compound	system	method	remark	result
gas-phase reaction HfCpCl3 + SiCl(OSiH3)3 → HfCl4 + Si(OSiH3)3(cyclo[CHCHCHCHCH])	second reactant: a molecular model of a chloride; surface modeled: silica	ωB97X-D3(BJ)	-	length of the newly formed Hf–Cl bond in the first product 2.31 angstrom; first-product Mayer bond order for the newly created Hf–Cl bond 1.17; Hirshfeld charge q(Hf) in the first product 0.66 e; Si-C bond length in the second product (bond formed by the reaction) 1.87 angstrom; MBO of the newly formed Si–C bond in product 2 0.98; Hirshfeld net atomic charge on the silicon atom at the site of reaction in the second product 0.56 e
transition state of the gas-phase abstraction reaction between HfCl4 and SiCl3 to give HfCl3 and SiCl4	on the doublet potential energy surface	ωB97X-D3(BJ)	-	breaking Hf–Cl bond length 2.53 angstrom; Mayer bond order for the Hf-Cl bond being cleaved 0.59; Si···Cl separation in the nascent bond 2.36 angstrom; Mayer bond order of the forming Si-Cl bond 0.64
gas-phase reaction HfCl4 + cyclo[OSiH2OSiH2OSiH2OSiH2] → Hf(OSiH2OSiH2OSiH2OSiH2Cl)Cl3	second reactant: a molecular model of a siloxane ring of four Si; surface modeled: silica	ωB97X-D3(BJ)	-	length of the reacting Hf–Cl bond in the first reactant 2.31 angstrom; Mayer's bond order for the reacting hafnium-chlorine bond in the first-listed reactant 1.17; Hirshfeld atomic charge on hafnium in reactant 1 0.66 e; second reactant's reacting Si–O bond length 1.63 angstrom; second-reactant Mayer bond order for the Si–O bond that undergoes reaction 1.12; Hirshfeld atomic charge of Si at the reaction center in reactant 2 0.5 e
gas-phase reaction HfCp2Cl2 + cyclo[OSiH2OSiH2OSiH2] → Hf(OSiH2OSiH2OSiH2Cl)Cp2Cl	second reactant: a molecular model of a siloxane ring of three Si; surface modeled: silica	ωB97X-D3(BJ)	-	length of the reacting Hf–Cl bond in the first reactant 2.41 angstrom; Mayer's bond order for the reacting hafnium-chlorine bond in the first-listed reactant 1.03; Hirshfeld atomic charge on hafnium in reactant 1 0.51 e; second reactant's reacting Si–O bond length 1.64 angstrom; second-reactant Mayer bond order for the Si–O bond that undergoes reaction 1.11; Hirshfeld atomic charge of Si at the reaction center in reactant 2 0.51 e
gaseous HfCl3(NMe2)⁺	doublet, cation of: trichloro(dimethylamido)hafnium	ωB97X-D3(BJ)	-	hafnium–chlorine distance (centre to ligand) 2.289 angstrom; Hf–N distance 2.199 angstrom; smallest Cl–Hf–Cl bond angle 114 deg; maximum Cl-Hf-Cl angle 115 deg; minimum bond angle θ(Cl–Hf–N) 102 deg; θ_max(Cl–Hf–N) 105 deg
gaseous HfCl2(NMe2)2⁻	doublet, anion of: dichlorobis(dimethylamido)hafnium	ωB97X-D3(BJ)	-	hafnium–chlorine distance (centre to ligand) 2.477 angstrom; hafnium–nitrogen distance (centre to ligand) 2.060 angstrom; Cl-Hf-Cl bond angle 138 deg; angle between the Hf–Cl and Hf–N bonds 98 deg; N-Hf-N bond angle 134 deg
gas-phase reaction HfCpCl3 + Si(OCH3)(OSiH3)3 → Hf(CH3O)CpCl2 + SiCl(OSiH3)3	second reactant: a molecular model of a methoxy group; surface modeled: silica	ωB97X-D3(BJ)	-	length of the reacting Hf–Cl bond in the first reactant 2.35 angstrom; Mayer's bond order for the reacting hafnium-chlorine bond in the first-listed reactant 1.10; Hirshfeld atomic charge on hafnium in reactant 1 0.56 e; second reactant's reacting Si–O bond length 1.62 angstrom; second-reactant Mayer bond order for the Si–O bond that undergoes reaction 1.24; Hirshfeld atomic charge of Si at the reaction center in reactant 2 0.6 e
the transition state of the gas-phase reaction HfCpCl3 + cyclo[OSiH2OSiH2] → Hf(OSiH2OSiH2Cl)CpCl2	singlet path; second reactant: a molecular model of a siloxane ring of two Si; surface modeled: silica	ωB97X-D3(BJ)	-	breaking Hf–Cl bond length 2.65 angstrom; Mayer bond order for the Hf-Cl bond being cleaved 0.46; breaking Si–O bond length 1.96 angstrom; Mayer bond order for the Si-O bond being cleaved 0.54; Hf···O separation in the nascent bond 2.08 angstrom; Mayer bond order of the forming Hf-O bond 0.58
gaseous HfCl(NH2)3⁻	doublet, anion of: triamidochlorohafnium	ωB97X-D3(BJ)	the ion is at best metastable	Hf–Cl distance 2.519 angstrom; hafnium–nitrogen distance (centre to ligand) 2.096 angstrom; minimum bond angle θ(Cl–Hf–N) 91 deg; θ_max(Cl–Hf–N) 175 deg; smallest N–Hf–N bond angle 91 deg; maximum N-Hf-N angle 137 deg
gas-phase reaction HfCl4 + B(OH)(OSiH3)2 → Hf(OB(OSiH3)2)Cl3 + HCl	second reactant: a molecular model of boron's hydroxyl; surface modeled: silica	ωB97X-D3(BJ)	-	length of the reacting Hf–Cl bond in the first reactant 2.31 angstrom; Mayer's bond order for the reacting hafnium-chlorine bond in the first-listed reactant 1.17; Hirshfeld atomic charge on hafnium in reactant 1 0.66 e; second reactant's reacting H–O bond length 0.96 angstrom; second-reactant Mayer bond order for the H–O bond that undergoes reaction 0.91
gaseous HfCl2(NH3)⁺	doublet, cation of: amminedichlorohafnium	ωB97X-D3(BJ)	-	hafnium–chlorine distance (centre to ligand) 2.280 angstrom; Hf–N distance 2.323 angstrom; Cl-Hf-Cl bond angle 123 deg; minimum bond angle θ(Cl–Hf–N) 118 deg; θ_max(Cl–Hf–N) 119 deg
TS of the protolysis HfCl4(g) + HI(g) → HfCl3I(g) + HCl(g)	singlet pathway	ωB97X-D3(BJ)	-	breaking Hf–Cl bond length 2.54 angstrom; Mayer bond order for the Hf-Cl bond being cleaved 0.65; breaking H–I bond length 1.86 angstrom; Mayer bond order for the H-I bond being cleaved 0.51; Hf···I separation in the nascent bond 2.92 angstrom; Mayer bond order of the forming Hf-I bond 0.59